Computed values

Q: What does r2SCAN+U give for Fe2(HPO3)3 in P63/m?
A: The rms displacement at 298 K (O, c) is 0.108 Å and the rms displacement at 298 K (O, perpendicular to c) is 0.132 Å.